Computed values

hexagonal SmPO4 / DFT-PBEsol / Hubbard-I promotion energy of an f electron into empty conduction states 8.0 eV
Sm2MgPdO6 [P21/c] / DFT-PBEsol / Hubbard-I promotion energy of an f electron into empty conduction states 6.4 eV